First-principles data

LDA predicts that Al2PSb (R3m) has an E_form of -0.3 eV atom⁻¹.
GGA-PBE predicts that HfTi2C3 (I4/mmm) (remark: doubtful: it includes the strain energy of another functional's geometry) has an E_form of -0.8 eV atom⁻¹.
SevenNet-l3i5 (machine-learned potential) predicts that MoTiC (R3m) has an E_form of -0.5 eV atom⁻¹.
GGA-PBE predicts that L12 Au3Ag (Pm-3m) has an E_form of 0.0 eV atom⁻¹.
GGA-PBEsol gives CdHf2 (I4/mmm) an E_form of -0.1 eV atom⁻¹.
LDA predicts that Pb2ZnSe2Te (I4/mmm) has an E_form of -0.4 eV atom⁻¹.
PET-OMat-S (machine-learned potential) predicts that RuWTiC (P63mc) has an E_form of -0.3 eV atom⁻¹.
AM05 gives zinc blende CdSe an E_form of -0.6 eV atom⁻¹. As measured, CdSe (hexagonal, P63mc) has a formation enthalpy of -136 kJ/mol.